- bare (010)-oriented β-Ga₂O₃ surface, O atom (in ClMoO2; bonded to Mo, and to Ga of the surface) of the adsorbed product of the step MoO2Cl2 → MoO2Cl* + Cl*, surface coverage 0.73 nm⁻²: PBEsol ΔSCF on r²SCAN+rVV10 geometries (remark: its lab check passed, but had no case like this; the surface is metastable, as it has a lower form; the product may have lower forms) core-level O 1s binding energy (from the vacuum level of the adsorbate-free surface, calibrated to one measured line) 536.99 eV, core-level O 1s binding-energy shift (relative to the substrate's own line) 0.56 eV